Calculated properties

r²SCAN+rVV10 predicts that monoclinic AlV3O9 [C2/c] has a magnetic moment of 0.00 μB/atom.

r2SCAN gives tetragonal BaLa2MnO5 [P4/mbm] a formation energy of -3.13 eV/atom.

RPBE predicts that CuGeAsSe [R3m] (remark: on (0001)) has a double-layer capacitance (RPBE) of 11.8 μF/cm² and a PZC (RPBE) of -0.50 V.

r2SCAN predicts that orthorhombic Sc2Ni3Ge5 [Ibam] has a bulk modulus K of 126 GPa.

r2SCAN predicts that the (10-1) surface of Ca7CdZn8O16 [Cm] has a γ_surf of 1.03 J m⁻².

r2SCAN predicts that the cubic RuO4(100) surface [P-43n] has a γ_surf of 0.07 J m⁻².

the study of doping limits (r²SCAN+rVV10, against HSE06's band edges) gives monoclinic VO(AsO4) [P2_1/c] a depth of the n-type pinning level below the bottom of the conduction band of -0.55 eV and an E_pin(p-type) − E_VBM of 1.68 eV.

r2SCAN gives orthorhombic Zn2GaO2N [Cmc2_1] a cell volume per atom of 11.8 Å³ per atom.

r2SCAN predicts that triclinic CoNi7Si8 [P-1] has an average vacancy-set energy of 1.52 eV.

r²SCAN+U gives ZrV2O6 [Cm] a magnetic moment of 0.00 μB/atom.

r2SCAN gives the triclinic NaAg15Cd8Si8S32(100) surface [P1] a γ_surf of 0.28 J m⁻².

r²SCAN+rVV10 gives the (10-13) surface of YNi2Ga [P63/mmc] (no spin) a γ_surf of 1.69 J m⁻².

r²SCAN+rVV10 gives Ti4CN2 [Cmcm] a cell volume per atom of 10.5 Å³ per atom.

r2SCAN predicts that cubic antiperovskite Ni3CuN has a modulus of elasticity in shear of 81 GPa and an E-modulus of 216 GPa.

r2SCAN gives the (0001) surface of Laves phase U2Fe3Ge [P63/mmc] a COOH adsorption energy using the regularized-restored SCAN (r²SCAN) functional of -1.63 eV, a HCOO adsorption energy using the regularized-restored SCAN (r²SCAN) functional of -2.86 eV and an E_ads(COOH) − E_ads(HCOO) (r2SCAN) of 1.232 eV.

r²SCAN+rVV10 predicts that orthorhombic RbY2AgS4 [Cmcm] has a mh* along the lightest direction of 0.40 m_e, an effective hole mass mh* along the direction of largest mass of 5.10 m_e, an abs(Ev↑ − Ev↓) of 0.00 eV and an energy separation to the next band at the valence band maximum of 0.23 eV.